Calculated properties

compound & case & method & remark & Bader charge of the attacked Sr [e] & Bader charge of the leaving O [e] \\
\hline
glassy SrTiO$_{3}$ & reaction Sr-O + NH3 → Sr-NH2 + H-O of one molecule with one Sr-O bond, at one 2.61 Å bond picked for a low product, with the attacked Sr bonded to 8 O, and the leaving O to 1 Ti and 3 Sr at angles of 87°, 104° and 159° to the bond, before the molecule comes & r²SCAN+rVV10 & a learned potential made the glass & 1.63 & -1.25 \\